According to DFT-r2SCAN, the (0001) surface of rhombohedral titanium aluminum carbide Ti₃Al₂C₂ (space group R3̄m) (slab: large) has an E_ad of H using r²SCAN of 0.04 eV.